Simulation summary

1. interstitial Ga near the interface of amorphous HfO2 on amorphous In3GaZn2O8, 0.0 Å into the amorphous In3GaZn2O8 from interface 2, bonded to 4 O at charge +3, bonded to 1 Ga + 3 O at charge +1: HSE (remark: one site in one model; one charge is only metastable; the glass itself may hold the carrier; includes a wider rearrangement of the stack; not converged with the cell's size; this method missed its lab check) (+3/+1) charge transition level above the VBM of amorphous In3GaZn2O8 3.12 eV, E_CBM(a-In3GaZn2O8) − ε(+3/+1) -0.86 eV, (+3/+1) charge transition level above the VBM of amorphous HfO2 3.09 eV, E_CBM(a-HfO2) − ε(+3/+1) 2.47 eV
2. O-deficient site (V_O) with added N close to the a-Al2O3/a-In3GaZn2O8 interface, 6.7 Å deep in a-In3GaZn2O8, measured from interface 2: HISS (remark: one site in one model; includes a wider rearrangement of the stack; an unsure charge correction; its depth differs with its charge; the same calculation in HSE06 missed its lab check) (+5/+4) charge transition level above the VBM of amorphous In3GaZn2O8 1.06 eV